Computed values

- cobalt–strontium neutral-atom pair in isolation, lowest state found, head-on (180° c.m. scattering), c.m. energies: scalar-relativistic r2SCAN (remark: not checked against measurements) distance of closest approach (at 300 eV) 0.799 Å, distance of closest approach (at 1000 eV) 0.587 Å, distance of closest approach (at 3000 eV) 0.4075 Å
- gas-phase reaction AgCp + H2O → Ag(OH) + CpH: ωB97M-V//PBE0-D3(BJ) (remark: not checked against measurements; the saddle lies below the separated products; the barrier from the reactants' complex may be much higher) activation enthalpy at 298 K (one step, from separated reactants) 11.5 kJ/mol, Gibbs energy of activation at 298 K and 1 bar (one step, from separated reactants) 58 kJ/mol, Gibbs energy of activation at 500 K and 1 bar (one step, from separated reactants) 89 kJ/mol, Gibbs energy of activation at 700 K and 1 bar (one step, from separated reactants) 120 kJ/mol
- bare Rh(111) surface, surface Rh atom (bonded to 9 Rh, and to Mo of the adsorbate; 0.1 Å above the adsorbate-free surface's top heavy atom) beside the adsorbed product of the step MoF6 → MoF5* + F*, at a coverage of 1.01/nm²: r2SCAN on r2SCAN+rVV10 geometries (remark: the product may have lower forms) Bader charge of Rh (ground state) -0.16 e, Bader charge of Rh (with the core hole, counting its charge) -0.27 e
- gaseous AlH2(NH3)⁺, singlet, cation of: amminedihydridoaluminium: ωB97X-D3(BJ) zero-point energy 1.433 eV, lowest harmonic wavenumber 46 cm-1, highest harmonic wavenumber 3530 cm-1
- hexagonal germanium(IV) oxide, Mo on the Ge site: DD-RSH-CAM (remark: a further charge may be stable) highest stable charge 2 e, lowest stable charge 0.00 e
- elementary step CH$_{3}$NCH$_{2}$* + * → CH$_{2}$NCH$_{2}$* + H* on tetragonal MoSi$_{2}$(112) with Si termination: r2SCAN+rVV10//rev-vdW-DF2 (remark: the same calculation in rev-vdW-DF2 missed its lab check) activation barrier from the adsorbed reactant 0.77 eV, energy of the transition state relative to the gas-phase reactant -1.06 eV
- nitrogen at the coincidence-lattice interface of iridium (111) with the oxygen-terminated (0001) face of α-quartz SiO$_{2}$, A = 0.83 nm² per solute, coincidence lattice of 13:4 surface meshes, azimuthal rotation 13.9°, SiO$_{2}$ strained by -0.4% and -0.4%: RPBE (remark: not checked against measurements; an idealized interface, with no sites tried inside the SiO2; the partner has distorted) segregation energy from an interstitial site in bulk Ir (negative if bound) (most stable site) -1.88 eV
- Si(SiH$_{3}$)$_{2}$(OH)-H + F⁻ (aqueous Si-H cleavage, Si cluster model), with 3 extra explicit water molecules and 1 M etchant, via an associative route: r2SCAN-D4/SMD//B3LYP-D4 (remark: this method missed its lab check) Gibbs energy of the reactant complex relative to the separated reactants (25 °C) 15.8 kJ/mol, Gibbs energy of the first transition state relative to the separated reactants (Si-F forms, 25 °C) 42.6 kJ/mol, Gibbs energy of the intermediate relative to the separated reactants (adduct, 25 °C) 34.3 kJ/mol, Gibbs energy of the second transition state relative to the separated reactants (Si-H breaks and 2 H transfers, 25 °C) 63.1 kJ/mol, Gibbs energy of the product complex relative to the separated reactants (25 °C) -46.8 kJ/mol
- the gas-phase dissociative ionization e⁻ + SbH2(tBu) → SbH2⁺ + tBu + 2 e⁻: ωB97M-V//ωB97X-D3(BJ) (remark: not checked against measurements) thermochemical threshold energy at 0 K 10.67 eV
- gaseous NiCl2(py), py: pyridine: PBE0-D3(BJ) energy of the broken-symmetry singlet relative to the triplet 45.8 kJ/mol
- dinickel silicide (Pnma), V_Ni–V_Si complex: PBEsol + transition-state theory with r2SCAN vibrations (remark: the same calculation in r2SCAN missed its lab check on diffusion in compounds; a lower path may exist) log10 of the defect's own diffusion coefficient in cm²/s at 300 °C (along b) -11.9
- gas-phase dissociation RuMeF2 → RuMeF + F: CCSD(T)//ωB97X-D3(BJ) (remark: not checked against measurements) bond dissociation energy at 0 K 4.68 eV
- SiO$_{2}$ (amorphous, 4.1 surface F per nm²), reaction HfCl4 → HfCl3* + Cl* (opening one of the surface's Si-O bonds), simulation cell cross-section 1.45 nm²: ωB97M-V//r2SCAN+rVV10 (remark: not checked against measurements; one patch of a glass that a learned potential made; the slab has a lower form) reaction energy (from the separated reactants to the adsorbed products) -0.64 eV
- 2H-MoS2 (P63/mmc), Bi on Mo's site: r2SCAN+rVV10 distance from the Bi atom to its nearest neighbour, S (charge -3) 2.66 Å, displacement of the Bi atom from the lattice site (charge -3) 0.04 Å
- Ru (P63/mmc), cleavage through a sheet of Mg on Ru sites in the (0001) plane, 3.95 Mg per nm² or 1 per 4 primitive cells of the plane, neutral cell, cut between atomic planes 2.13 Å apart: PBEsol on rescaled r2SCAN geometries (remark: not checked against measurements) relaxed work of separation (both faces together) 5.07 J/m²
- gas-phase dissociative electron attachment e⁻ + SnHMe3 → SnHMe2 + CH3⁻: PBE0-D3(BJ)//ωB97X-D3(BJ) (remark: not checked against measurements) thermochemical threshold energy at 0 K 2.95 eV
- conversion of S(O)$_{2}$(OH)(OOH) and Si(OH)$_{2}$(GeH$_{3}$)$_{2}$ to H$_{2}$SO$_{4}$ and Si(OH)$_{2}$(GeH$_{3}$)(OGeH$_{3}$) in an aqueous medium, 1 M in pure H2O, no dissociation, no explicit solvent waters: r2SCAN-D4/SMD//B3LYP-D4 (remark: checked against only a few measurements) Gibbs energy of reaction at 25 °C -476.5 kJ/mol
- gaseous HfF3Cl⁺, doublet, cation of: chlorotrifluorohafnium: ωB97X-D3(BJ) Hf-F distance (center to ligand) 1.864 Å, Hf-Cl distance 2.641 Å, smallest Cl-Hf-F angle 99 degrees, largest Cl-Hf-F angle 108 degrees, smallest F-Hf-F angle 113 degrees, largest F-Hf-F angle 114 degrees
- fluorine-terminated m-ZrO$_{2}$($\bar{1}$11) with a F surface density of 18.0 nm⁻², reaction Zr* + 4 F* + 4 C2H6(g) → Zr vacancy + Zr(C2H5)4(g) + 4 HF(g) at a top Zr atom (originally bonded to already come out onto the surface, 6.4 Å from its site, and has 6 F), restructured surface, 1.33 nm² supercell: RPBE//r2SCAN+rVV10 (remark: r2SCAN+rVV10 missed its lab check on which materials etch; the surface has many rebuilt forms, and lower ones may exist; the surface is metastable, as it has a lower form) overall reaction energy per atom removed 11.25 eV
- CH3C(CH2)N adsorbed on Si-terminated Mo3Si(110): r2SCAN+rVV10//rev-vdW-DF2 (remark: the same calculation in rev-vdW-DF2 missed its lab check) formation energy (against CH4(g), NH3(g) and H2(g)) 2.53 eV
- amorphous In-Ga-Zn oxide (In:Ga:Zn = 1:2:1), Zn atom (bonded to 4 O at 1.91 to 2.20 Å), defect-free, quenched sample 2: HSE06 on r2SCAN geometries (remark: such values missed their lab check; a learned potential made the glass) quadrupole coupling C_Q of ⁶⁷Zn 29.2 MHz
- AlN(0001) with every outermost Al atom capped, 75% by NH$_{2}$ and 25% by NH$_{3}$, bis(acetylacetonato)dioxomolybdenum adsorbed, simulation cell cross-section 1.00 nm²: transition-state theory on r2SCAN+rVV10 (remark: not checked against measurements; crowded by its periodic images; the polar slab has an unscreened field) Arrhenius activation energy of molecular desorption (250 °C) 0.93 eV, log10 of the prefactor of molecular desorption in s⁻¹ (250 °C) 19.1, log10 of the rate constant of molecular desorption in s⁻¹ (150 °C) 8.0, log10 of the rate constant of molecular desorption in s⁻¹ (250 °C) 10.2, log10 of the rate constant of molecular desorption in s⁻¹ (350 °C) 11.6, log10 of the rate constant of molecular desorption in s⁻¹ (450 °C) 12.6
- interstitial H near the interface of Al2O3 on As-terminated In0.5Ga0.5As(001), 1.6 Å into In$_{0.5}$Ga$_{0.5}$As, measured from its bottom As-terminated (001) boundary with Al$_{2}$O$_{3}$ (interface 2), bonds to As: 1 at q = +1, 1 at q = -1: HSE06 hybrid DFT (remark: one site in one model; one charge is only metastable; this method missed its lab check) transition level above valence band of In0.5Ga0.5As (+1/0) 0.63 eV, transition level below conduction band of In0.5Ga0.5As (+1/0) -0.11 eV, transition level above valence band of amorphous Al2O3 (+1/0) 4.21 eV, transition level below conduction band of amorphous Al2O3 (+1/0) 1.23 eV
- the gas-phase dissociative electron attachment e⁻ + HfBr(NMe2)3 → Hf(NMe2)3 + Br⁻: B2GP-PLYP-D3(BJ)//ωB97X-D3(BJ) (remark: not checked against measurements) thermochemical threshold energy at 0 K 1.89 eV
- rutile-phase TiO$_{2}$ containing 2 Al in place of Ti and 1 vacant O site per 16 formula units, (101) epilayer commensurately strained on SnO$_{2}$, most stable atomic arrangement identified, sp. gr. P1: r2SCAN+rVV10 (remark: not checked against measurements; the rutile cell can't hold a distortion that may lower it; for one orientation of the dopants) share of O in the valence band edge 0.96, share of Ti in the conduction band edge 0.93, share of O in the conduction band edge 0.07
- amorphous InGaZnO$_{4}$ quenched at 270 K/ps, O atom (bonded to 1 In, 1 Ga and 1 Zn; 3.54 Å from the defect) at an O vacancy holding one H (charge +1; as H on metal; the missing O was bonded to 2 In, 1 Ga and 1 Zn; nearest metals Ga at 1.8 Å, Zn at 2.2 Å, In at 2.6 Å, In at 2.8 Å and Ga at 3.3 Å): r2SCAN meta-GGA (remark: not checked against measurements; a learned potential made the glass; without the cell's charged background, about 0.2 eV higher per unit of positive charge; with the core hole its sign may differ) initial-state O 1s binding-energy shift (relative to its element's mean in the defect-free film) 0.24 eV, initial-state O 1s binding-energy shift (relative to the same atom without the defect) 0.23 eV
- amorphous In-Zn oxide (In:Zn = 1:3), O atom (bonded to 2 In and 2 Zn; 3.20 Å from the defect) at an O vacancy (charge +2; the missing O was bonded to 2 In and 1 Zn; nearest metals In at 2.3 Å, Zn at 2.3 Å, In at 2.7 Å, Zn at 2.8 Å and Zn at 2.9 Å): r2SCAN meta-GGA (remark: such values missed their lab check; a learned potential made the glass) quadrupole coupling C_Q of ¹⁷O 2.08 MHz, field-gradient asymmetry η 0.46
- the reaction PtCl2* + H* → PtCl* + HCl* on Si-terminated PtSi(011) (axes b < a < c): optB88-vdW//rev-vdW-DF2 (remark: this method puts whole depositions too far uphill) reaction energy (each species adsorbed separately) 1.33 eV
- amorphous In2O3, O atom (bonded to 4 In at 2.05 to 2.28 Å), defect-free, quenched sample 2: LAK on r2SCAN geometries (remark: such values missed their lab check; a learned potential made the glass) quadrupole coupling C_Q of ¹⁷O -2.10 MHz
- nickel monosilicide (Pnma), isostructural with MnP, axes chosen so that b < a < c, pulled parallel to [001], only the axial stress nonzero: DFT (PBEsol) (remark: the same calculation in r2SCAN missed its lab check; the functionals may not fail in the same way; not well converged with the k-mesh, so an early peak may not be real) ideal tensile strength (first peak of the true stress) 6.27 GPa
- the aqueous equilibrium [MoO2(C6H7O7)(OH)] ⇌ [MoO2(C6H6O7)(OH)]⁻ + H⁺, ligand, in any protonation state: citrate: ωB97M-V/SMD//B3LYP-D4 with 12 explicit outer waters (remark: this method missed its lab check; the method's mean absolute error on like measurements is 1.6 log units) pKa at 25 °C 0.7, standard Gibbs energy of reaction at 25 °C 3.9 kJ/mol
- an adatom of O on the Se face on free-standing monolayer MoSSe (Janus 2H): dielectric-dependent range-separated hybrid r2SCAN most stable charge with Fermi level in mid gap 0.00 e, only stable charge 0.00 e